According to HSE06, C on O's site in HfO2 (space group Pca21) (on the O site with 4 Hf neighbours at a mean 2.18 Å, net spin 1 μB at charge +5 and 0 μB at charge +4) (remark: it has rearranged away from the named sites; one charge is never the lowest (negative U); an unsure charge correction; a lower structure may be missing; such energies were too low in their lab check) has an Eem^vert (e⁻ capture, initial q = +5) of 2.79 eV, a vertical electron photoionization energy of the defect in charge state +4 of 6.02 eV, an Eem for hole capture at q = +4 (vertical, if radiative) of 0.07 eV and a vertical photoionization energy for hole emission from charge state +5 of 3.29 eV. According to r²SCAN+rVV10, the band of the Hf-O stretch of O bonded to Hf and Mg (mixed with the Mg-O stretch of O bonded to Hf and Mg; one mode per cell) at the reacting site after the step Mg-O-H* + HfCl4 → Mg-O-HfCl3* + HCl (earlier: MgCp2 binds at O-H and loses Cp as CpH, then H2O replaces the grafted group's Cp with OH, releasing CpH) on α-cristobalite SiO2(101) with 4.9 single silanols per nm² (1.6 nm² cell) (remark: the product may have lower forms) has an average interatomic distance in the bonds that stretch of 1.826 Å, an interatomic force constant along the bond axis, from the Cartesian Hessian of 36.3 eV/Å² and a share of the assigned vibration in the band of 47 %.